formula  symmetry  case  method  result
SrPb3  Pm-3m, cubic  +2% biaxial strain in the (111) plane  r2SCAN  near-Fermi-level density of states (DOS, window half-width ≈ 0.2 eV) 0.347 states/eV per atom; E_strain 5.618 meV per atom; mean in-plane stress (negative in compression) 1.388 GPa
Ta  Fm-3m, cubic  -  r2SCAN  near-Fermi-level density of states (DOS, window half-width ≈ 0.2 eV) 1.150 states/eV per atom; Fermi-surface average of v_F 5.753 10⁵ m/s
MAX-phase Mo2GaC  -  -0.75% biaxial strain in the (0001) plane  PBE  near-Fermi-level density of states (DOS, window half-width ≈ 0.2 eV) 0.551 states/eV per atom
PtPdSi2  Pmn21  -  LDA  near-Fermi-level density of states (DOS, window half-width ≈ 0.2 eV) 0.249 states/eV per atom
FeAg3  Pm-3m, cubic  on the lattice of AlAg3  PBE  near-Fermi-level density of states (DOS, window half-width ≈ 0.2 eV) 1.440 states/eV per atom; Fermi-surface average of v_F 2.366 10⁵ m/s; spin polarisation near the Fermi level -76.51 %; largest on-site spin moment 3.028 Bohr magnetons
Co3Cu  I4/mmm, tetragonal  +1.6% biaxial strain in the (110) plane, other dimensions held  PBEsol  near-Fermi-level density of states (DOS, window half-width ≈ 0.2 eV) 1.287 states/eV per atom; Fermi-surface average of v_F 2.469 10⁵ m/s; spin polarisation near the Fermi level -74.66 %; largest on-site spin moment 1.742 Bohr magnetons; mean in-plane stress (negative in compression) 7.452 GPa
PtRu3GeSi3  Pm, monoclinic  on the lattice of PtNi3GeSi3  PBEsol  near-Fermi-level density of states (DOS, window half-width ≈ 0.2 eV) 0.619 states/eV per atom
BiTaC2  P3m1, trigonal  -  optB88-vdW  near-Fermi-level density of states (DOS, window half-width ≈ 0.2 eV) 0.352 states/eV per atom
ZrMoN2  P-6m2, hexagonal  +1% biaxial strain in the (0001) plane  vdW-DF-cx  near-Fermi-level density of states (DOS, window half-width ≈ 0.2 eV) 0.437 states/eV per atom; Fermi-surface average of v_F 4.470 10⁵ m/s; E_strain 4.469 meV per atom; mean in-plane stress (negative in compression) 5.185 GPa
CoAl  P63/mmc  on the lattice of CoCu  PBE  near-Fermi-level density of states (DOS, window half-width ≈ 0.2 eV) 1.000 states/eV per atom; Fermi-surface average of v_F 3.305 10⁵ m/s; spin polarisation near the Fermi level -9.96 %; largest on-site spin moment 0.089 Bohr magnetons; orientationally averaged unscreened plasma frequency 5.758 eV; ω_p (basal plane) 4.372 eV
Ti4Si3Ge  Fmmm, orthorhombic  -1.2% uniaxial strain along [001]  r2SCAN  near-Fermi-level density of states (DOS, window half-width ≈ 0.2 eV) 0.547 states/eV per atom; E_strain 0.539 meV per atom; σ_uniaxial (tensile > 0) -0.828 GPa
HgPtAs2  R3m, rhombohedral  -  r2SCAN  near-Fermi-level density of states (DOS, window half-width ≈ 0.2 eV) 0.494 states/eV per atom; Fermi-surface average of v_F 6.467 10⁵ m/s